Simulation summary

hydroxylated monoclinic HfO2(-111) surface (2.3 terminal OH/nm², 2.3 bridging OH/nm²), Hf atom (bonded to 4 O, and to 2 O of the surface) of intact adsorbed Hf(OiPr)4, surface concentration Γ = 0.57 nm⁻² by HSE06 ΔSCF on r²SCAN+rVV10 geometries (remark: not checked against measurements; less sure for a transition metal in a compound) => core-level Hf 4f7/2 binding-energy shift (relative to Hf bonded to 4 O in gaseous Hf(OiPr)4) -0.13 eV